Calculated properties

- 4H-SiC [No. 186], Ca dopant on a Si site, 4H polytype, charge +1, spin 3/2, on the quasi-cubic site of Si, about Cs symmetry, nucleus: C with 3 Si at 1.83 to 1.85 Å and 1 Ca at 2.24 Å, 3.65 Å from the atom with the most spin, mean of 2 alike: r²SCAN on HSE06 geometries (remark: a state with opposed spins is lower; the ground state is unsure) net spin on the atom (in its Voronoi cell) 0.410 electrons
- O_i near the a-Hf0.5Zr0.5O2/a-SiO2 interface, on the a-Hf0.5Zr0.5O2 side, 5.8 Å from interface 2, bonds: 2 O at charge +2, 1 Hf and 2 Zr at charge -2, Fermi level at the valence band maximum of a-Hf0.5Zr0.5O2, chemical potential from O2 molecules: DFT (r2SCAN) (remark: one site in one model; the defect moves or rebonds away from this site; not converged with the cell's size; its depth differs with its charge; not checked against measurements) formation energy (charge -2) 2.83 eV
- solid Y(phen)(acac)3, molecular crystal, SG P21/c, 4 f.u./primitive cell, hypothetical packing modeled on the Er analog: rev-vdW-DF2 mean Y-O bond length 2.326 Å, mean Y-N bond length 2.536 Å, shortest intermolecular O-H contact 2.22 Å, shortest intermolecular C-H contact 2.56 Å, shortest intermolecular H-H contact 2.25 Å, shortest intermolecular Y-C contact 4.08 Å
- amorphous In-Zn-O with In:Zn = 1:3, O atom (bonded to 4 Zn; 3.10 Å from the defect) at two interstitial H from a split H2 (charge 0; as one H on metal and a hydroxyl; the metals nearest to either H are Zn at 1.6 Å, Zn at 1.7 Å, Zn at 2.5 Å, Zn at 2.5 Å and In at 2.7 Å): DFT (r2SCAN) (remark: not checked against measurements; a learned potential made the glass; includes a lasting rearrangement of the glass; with the core hole its sign may differ) initial-state O 1s binding-energy shift (relative to its element's mean in the defect-free film) -0.08 eV, initial-state O 1s binding-energy shift (relative to the same atom without the defect) -0.08 eV
- β-Si3N4(0001) (6.0 NH2/nm², 6.0 NH/nm²), C atom (in C5H13O2Si; bonded to 3 H and O; 3.2 Å above the adsorbate-free surface's top heavy atom) of the adsorbed product of the step N-H* + Si(nPr)(OMe)3 → N-Si(nPr)(OMe)2* + MeOH, coverage 0.67 × 10¹⁴ cm⁻²: HSE06 ΔSCF on r²SCAN+rVV10 geometries (remark: not checked against measurements; the product may have lower forms) core-level C 1s binding-energy shift (relative to C bonded to 3 H and O in gaseous Si(nPr)(OMe)3, a mean over 3 such atoms) -0.98 eV
- Li/Si co-substituted AlN in the layered hexagonal phase, kept flat, with cation-site fractions of 4.17% and 8.33%, respectively, fully relaxed Al42Si4Li2N48 supercell, one special quasi-random structure: r²SCAN+rVV10 mean Bader charge of Al 2.53 e, mean Bader charge of Si 3.17 e, mean Bader charge of Li 0.87 e, mean Bader charge of N -2.51 e
- the reaction SiH4* → SiH3* + H* on Ni/Si-terminated NiSi(111) precovered with 1.9 Me-amd per nm², 1.54 nm² cell, Me-amd: N,N'-dimethylacetamidinate: rev-vdW-DF2 (remark: this method missed its lab check on clean surfaces' barriers; an adsorbed state may be short-lived; the search may have missed a lower arrangement of the layer) activation barrier from the adsorbed reactant 0.31 eV
- gaseous Mo(CO)5(py), name: pentacarbonyl(pyridine)molybdenum: G0W0@ωB97X-D3(BJ)//ωB97X-D3(BJ) (remark: not checked against measurements) binding energy of occupied level 7 (counted from the highest, with levels of like energy grouped) 13.8 eV, binding energy of occupied level 8 (counted from the highest, with levels of like energy grouped) 13.9 eV, binding energy of occupied level 9 (counted from the highest, with levels of like energy grouped) 14.4 eV, binding energy of occupied level 10 (counted from the highest, with levels of like energy grouped) 14.7 eV, binding energy of occupied level 11 (counted from the highest, with levels of like energy grouped) 14.9 eV, binding energy of occupied level 12 (counted from the highest, with levels of like energy grouped) 15.0 eV